Calculated properties

Within RPBE, a single Cu adatom on one layer of pseudomorphic Ni on Co(0001) (remark: the same calculation in r2SCAN+rVV10 missed its lab check on metal adatoms; the added element's arrangement is assumed) is found to have an adatom adsorption energy E_ads (gas-phase atom as zero, negative if bound) of -2.480 eV.
Within harmonic transition-state theory on optB88-vdW//rev-vdW-DF2, the dissociation of adsorbed CH3NHCCH2 into adsorbed CH2CNHCH2 and H on Ru(0001) (remark: the same calculation in rev-vdW-DF2 missed its lab check on barriers) is found to have a base-10 logarithm of the forward reaction rate constant in s⁻¹ at 200 °C of 5.7, a base-10 logarithm of the forward reaction rate constant in s⁻¹ at 300 °C of 6.9, a base-10 logarithm of the forward reaction rate constant in s⁻¹ at 400 °C of 7.7 and a log10 of the reverse rate constant in s⁻¹ at 300 °C, per site at unit coverages of 5.1.